Calculated properties

According to HSE06, yttrium oxyselenide (P-3m1, no. 164) has a magnetization M of 0.0 μB per atom.
According to r2SCAN, D019 GaFe3 has a magnetization M of 1.8 μB per atom.
At the r²SCAN+rVV10 level, Sn4In2NiY2 (Cmmm, no. 65) shows a magnetization M of 0.0 μB per atom.
At the r²SCAN+rVV10 level, TaWMo (Fmm2) shows a magnetization M of 0.0 μB per atom.
According to r2SCAN, Al5ZnIr6 (Cmmm, no. 65) has a magnetization M of 0.0 μB per atom.
At the HSEsol level, In8Tc(PF6)7F6 (P-1) (remark: the magnetic order is undecided) shows a magnetization M of 0.0 μB per atom.
According to r2SCAN, AgSrO2 (C2/m, no. 12) has a magnetization M of 0.0 μB per atom.
At the PBEsol level, InCa2N (Cmcm, no. 63) shows a magnetization M of 0.0 μB per atom.
At the r²SCAN+rVV10 level, jagüéite (Pd3Cu2Se4) shows a magnetization M of 0.0 μB per atom.
At the r2SCAN level, CsNb6S8 (P-3) shows a magnetization M of 0.0 μB per atom.
At the r2SCAN level, Ir3Co7 (Amm2, no. 38) shows a magnetization M of 1.5 μB per atom.
At the r²SCAN+rVV10 level, Ti4Sr3BaO12 (R3m, no. 160) shows a magnetization M of 0.0 μB per atom.
According to r2SCAN, Al2Mg4Th (P42/mnm, no. 136) has a magnetization M of 0.0 μB per atom.
At the PBEsol level, SnGaY2 (P21/m, no. 11) shows a magnetization M of 0.0 μB per atom.
According to r2SCAN, AgTlS2 (I-42d, no. 122) has a magnetization M of 0.0 μB per atom.
At the r2SCAN level, GeSi2O6 (Ibam, no. 72) shows a magnetization M of 0.0 μB per atom.
According to r²SCAN+rVV10, HfSc2S4 (C2/m, no. 12) has a magnetization M of 0.0 μB per atom.
According to r2SCAN, Au6PtBa12 (Im-3, no. 204) has a magnetization M of 0.0 μB per atom.
At the r2SCAN level, AlB2-type Al2Th shows a magnetization M of 0.0 μB per atom.
According to r2SCAN, Re3NaAs2 (C2/m, no. 12) has a magnetization M of 0.0 μB per atom.
At the r²SCAN+U level, Mn7Li9O16 (P-1, no. 2) (remark: the magnetic order is undecided) shows a magnetization M of 0.1 μB per atom.
At the r2SCAN level, MoPrO4 (C2/c, no. 15) (remark: 4f moments left out; the magnetic order is undecided) shows a magnetization M of 0.0 μB per atom.
According to HSE06, Pt4SeS3 (P-4m2, no. 115) has a magnetization M of 0.0 μB per atom.
According to HSE06, HAsO2 (Pna21) has a magnetization M of 0.0 μB per atom.
According to r2SCAN, ZnNa2GeO4 (Pc, no. 7) has a magnetization M of 0.0 μB per atom.
According to r2SCAN, alpha-Rb2Te (Pnma) has a magnetization M of 0.0 μB per atom.
According to r2SCAN, pyrite-type zinc diselenide (Pa-3, no. 205) has a magnetization M of 0.0 μB per atom.
According to HSEsol, Mg8Hg16Cd7GeS32 (I-42m) has a magnetization M of 0.0 μB per atom.
According to r²SCAN+rVV10, Nb2Te (P4/nmm, no. 129) has a magnetization M of 0.0 μB per atom.
At the r2SCAN level, RuNdAsO (P4/nmm, no. 129) (remark: 4f moments left out) shows a magnetization M of 0.0 μB per atom.
According to r2SCAN, AgNi2La2 (Cmmm, no. 65) has a magnetization M of 0.0 μB per atom.
According to HSEsol, chalcopyrite magnesium germanium phosphide has a magnetization M of 0.0 μB per atom.